When Pt_Si in elemental silicon (Si) (neutral) is calculated with r2SCAN meta-GGA (remark: rough, as its electronic state depends on the k-points), the Pt-Si bond length (3 nearest Si atoms) is 2.33 angstrom and the separation between platinum and its 4th closest neighboring silicon atom is 2.34 angstrom.

When Pt_C in 4H-carborundum (4H polytype, quasi-cubic (k) C site, charge +2) is calculated with r2SCAN meta-GGA, the Pt-Si bond length (3 nearest Si atoms) is 2.25 angstrom, the harmonic platinum–silicon stretch constant for the 3 closest silicon atoms is 13.7 eV/Å², the separation between platinum and its 4th closest neighboring silicon atom is 2.33 angstrom and the k_stretch(Pt–Si) for the 4th nearest Si is 10.0 eV/Å².